| Crystal | Space group | Case | Method | Remark | Result |
|---|---|---|---|---|---|
| RbTl2NbSe4 | I-42m, no. 121 | - | HSE06 | - | calculated VBM–CBM gap 2.81 eV |
| MgY2Rh2 | Immm, no. 71 | P = 6 GPa | optPBE-vdW | - | volume per atom 19.9 Å³ per atom |
| CaLuS2 | R-3m | - | LDA | - | volume per atom 19.6 Å³ per atom |
| GeCu2O4 | C2/c, no. 15 | uniaxially strained by +2.4% along [100], zero transverse strain | r2SCAN+D3(BJ) | - | calculated VBM–CBM gap 0.92 eV |
| Mg3Zn3S2Se2Te2 | C2, no. 5 | - | r2SCAN | - | E_f -1.07 eV per atom |
| SnZnS2 | R3m, no. 160 | - | r2SCAN+rVV10 | - | directionally averaged hole effective mass (harmonic mean) 0.582 m₀ |
| LiAg3TiSe2S2 | Cmm2, no. 35 | - | r2SCAN | - | average distance from S to its 5 nearest neighbors 2.509 angstrom |
| WMnAl | I4mm, no. 107 | - | HSE06 | - | compression modulus 226 GPa |
| ordered Mg0.25Cd0.25Zn0.5O | R3m, no. 160 | - | r2SCAN+D3(BJ) | - | E_f -1.81 eV per atom |
| HfIn2 | P4/mmm, no. 123 | - | PBEsol | - | E_f -0.13 eV per atom |
| Pt2Pd2Hg | Immm | - | PBEsol | without LO-TO splitting | highest phonon wavenumber at q = 0 (without LO–TO splitting) 190 cm⁻¹ |
| PtMn | P4/mmm | +0.8% uniaxial strain along [001] | PBEsol | - | magnetization M 0.00 μ_B/atom |
| ordered Ba0.8Sr0.2Te | I4/mmm, no. 139 | - | BLYP | - | directionally averaged hole effective mass (harmonic mean) 0.405 m₀ |
| ordered Sn0.25Si0.75 | Pmmn, no. 59 | (010) in-plane biaxial strain of -1.5% | LDA | without LO-TO splitting | highest phonon wavenumber at q = 0 (without LO–TO splitting) 499 cm⁻¹ |
| Cs4RbCuO2Te | P4/mmm, no. 123 | +3.38% shear deformation between [110] and [001] | GW (G0W0 from r2SCAN) | - | calculated VBM–CBM gap 1.71 eV |
| L12 HfPt3 | Pm-3m, no. 221 | - | HSE06 | - | DOS within ~0.2 eV of E_F 0.046 states/eV per atom |
| Sr2MgSb2 | Cmc21, no. 36 | - | r2SCAN+rVV10 | - | directionally averaged hole effective mass (harmonic mean) 0.336 m₀ |
| Li5InO4 | P2/m, no. 10 | - | HSE06 | - | calculated minimum direct energy gap 5.242 eV |
| Cu2GeS3 | Imm2, no. 44 | - | PBEsol | without LO-TO splitting | highest phonon wavenumber at q = 0 (without LO–TO splitting) 386 cm⁻¹ |
| Cu2ScInW4O16 | C2, no. 5 | - | rMS-RPBEl | doubtful: it includes the strain energy of another functional's geometry | enthalpy of mixing ΔH_mix from the C2/c end members CuInW2O8 and CuScW2O8 0.335 meV per atom |
| SrCa3Zn2 | P4mm | - | PBEsol | - | elastic tensor component C33 35.43 GPa; elastic tensor component C44 16.20 GPa; Poisson's ratio ν_H in the Hill approximation 0.234; aggregate compressional wave velocity V_P 3.871 km s⁻¹; v_t (polycrystal) 2.282 km s⁻¹; Θ_D (elastic) 241.1 K |
| L10 NiPd | - | - | PBEsol | doubtful | magnetization M 0.51 μ_B/atom |
| CdZn3S4 | Amm2 | - | r2SCAN | - | E_f -0.93 eV per atom |
| In3CuCl4 | I-42m, no. 121 | - | SOGGA11-X | - | calculated VBM–CBM gap 4.03 eV |